First-principles data

Compound; Symmetry; System; Method; Remark; Result
pristine p(2×2)-reconstructed Si(100) with buckled dimers; -; "Cl atom (in Cl3Si; bonded to Si; one of 3 alike) of the adsorbed product of the step SiCl3* → SiCl2* + Cl* (earlier: Si2Cl6 dissociates at its bond to SiCl3; SiCl3 = trichlorosilyl), at a coverage of 0.85/nm²"; r2SCAN on r2SCAN+rVV10 geometries; the product may have lower forms; "ground-state Bader charge of Cl -0.75 e; Bader charge of Cl with the core hole (hole charge included) -0.02 e; Bader electrons gained by the adsorbate upon core-hole creation (overestimates the charge transfer) 0.38; spread of the Cl 2p3/2 initial-state shifts across like atoms (highest minus lowest) 0.14 eV"
bare 4H-SiC(11-20); -; Cl atom (bonded to Si of the surface) of reacted BCl3 (split into BCl2 (on C and Si) and Cl (on Si)), coverage 0.93 per nm²; r2SCAN on r2SCAN+rVV10 geometries; other products may be lower; "ground-state Bader charge of Cl -0.78 e; Bader charge of Cl with the core hole (hole charge included) -0.02 e; Bader electrons gained by the adsorbate upon core-hole creation (overestimates the charge transfer) 0.21"
TiN(111) with a complete NH monolayer at the would-be N positions; -; "Cl atom (no bond to the surface; accepting 3 H bonds from N) of reacted HCl (split into Cl (with no bond to the surface) and H (on N)), at a coverage of 1.08/nm²"; r2SCAN on r2SCAN+rVV10 geometries; "an idealized termination; other products may be lower"; "ground-state Bader charge of Cl -0.75 e; Bader charge of Cl with the core hole (hole charge included) 0.00 e; Bader electrons gained by the adsorbate upon core-hole creation (overestimates the charge transfer) 0.25"
clean Rh(111); -; Cl atom (bonded to W) of intact adsorbed WCl5, at a coverage of 1.01/nm²; r2SCAN on r2SCAN+rVV10 geometries; "includes a rearrangement of the slab; may be in another magnetic state; at best metastable, as a reacted form is lower"; ground-state Bader charge of Cl -0.52 e
α-cristobalite SiO₂(101) with OSiMe3 and OH coverages of 2.4 and 2.4 nm⁻²; -; "Cl atom (in Cl2OS; bonded to S; Cl-S 2.06 Å) of reacted SOCl2 (turned into CH3Cl2OS (with CH3 from the slab, on Si)), at a coverage of 0.61/nm²"; r2SCAN on r2SCAN+rVV10 geometries; "one of several forms of this termination; other products may be lower; less sure, as electrons probably drifted into a level that the hole pulls down"; "Bader charge of Cl with the core hole (hole charge included) 0.23 e; Bader electrons gained by the adsorbate upon core-hole creation (overestimates the charge transfer) 0.26"
clean Ta(110); -; "Cl atom (in Cl3Hf; bonded to Hf) of the adsorbed product of the step HfCl4 → HfCl3* + Cl*, at a coverage of 0.81/nm²"; r2SCAN on r2SCAN+rVV10 geometries; "the product may have lower forms; a charge-transfer final state, so the main line may lie higher"; "Bader charge of Cl with the core hole (hole charge included) 0.00 e; Bader electrons gained by the adsorbate upon core-hole creation (overestimates the charge transfer) 0.84"
additional Cl atom in a-Ti₄₂C₁₇N₄₁; -; in one cell, at the highest saddle of the easiest endless path, with nearby atoms C 1.89, Ti 2.39, Ti 2.48, Ti 2.63, Ti 2.98, Ti 3.04 Å away; DFT (r2SCAN); a learned potential made the glass; "Bader charge on Cl -0.50 e; partial atomic volume Ω_Cl (rough estimate) 14.4 Å3; max. host atom displacement (Ti moves most) 1.08 angstrom"
WSi₂; I4/mmm; interstitial Cl (Clᵢ) diffusion, highest-lying saddle configuration for diffusion in 3D, chlorine neighboured by 4 Si and 1 W, host silicon dislodged from lattice sites; DFT (r2SCAN); -; "Bader charge on Cl -1.26 e; QTAIM atomic basin volume of Cl 14.5 Å3"
HfO₂ (amorphous, 6.7 surface OH per nm²); -; Cl atom (bonded to In, and to Hf of the surface) of intact adsorbed InCl3, at a coverage of 0.84/nm²; r2SCAN on r2SCAN+rVV10 geometries; one small patch, and a learned potential made the glass; "ground-state Bader charge of Cl -0.67 e; Bader charge of Cl with the core hole (hole charge included) 0.04 e; Bader electrons gained by the adsorbate upon core-hole creation (overestimates the charge transfer) 0.20"
(10-10)-oriented AlN whose outermost Al atoms each carry one NH₂ and whose outermost N atoms each carry one H; -; "Cl atom (bonded to Al; accepting 2 H bonds from N) of intact adsorbed AlMe2Cl, at a coverage of 1.08/nm²"; r2SCAN on r2SCAN+rVV10 geometries; -; "ground-state Bader charge of Cl -0.83 e; Bader charge of Cl with the core hole (hole charge included) -0.03 e; Bader electrons gained by the adsorbate upon core-hole creation (overestimates the charge transfer) 0.12"
bare Mo(110); -; "Cl atom (bonded to 3 Mo of the surface; one of 4 alike) of reacted WCl6 (split into Cl2W (on Mo) and 4 × Cl (on Mo)), coverage 0.89 per nm²"; r2SCAN on r2SCAN+rVV10 geometries; other products may be lower; "ground-state Bader charge of Cl -0.63 e; Bader charge of Cl with the core hole (hole charge included) -0.10 e; Bader electrons gained by the adsorbate upon core-hole creation (overestimates the charge transfer) 0.56; spread of the Cl 2p3/2 initial-state shifts across like atoms (highest minus lowest) 0.15 eV"
bare (0001) surface of α-Al₂O₃; -; Cl atom (bonded to Al of the surface) of reacted WCl6 (split into Cl5OW (with O from the slab, on Al) and Cl (on Al)), at a coverage of 0.73/nm²; r2SCAN on r2SCAN+rVV10 geometries; other products may be lower; "ground-state Bader charge of Cl -0.80 e; Bader charge of Cl with the core hole (hole charge included) 0.02 e; Bader electrons gained by the adsorbate upon core-hole creation (overestimates the charge transfer) 0.16"